DFT results

| Compound | Symmetry | Case | Method | Result |
|---|---|---|---|---|
| TiNbCu4 | F-43m | +2% biaxial strain in the (001) plane | PW91 | DOS within ~0.2 eV of E_F 1.597 states/eV per atom |
| Li2CoMn3O8 | No. 12 | - | r2SCAN | net spin moment 0.7 Bohr magnetons per atom |